Computed values

SnO2 (Fd-3m), at 1.5 GPa; DFT (PBE); m_e* 0.25 m_e [experimental value: SnO2 (P42/mnm) at ambient pressure: electron mass 0.3 m_e (density-of-states)]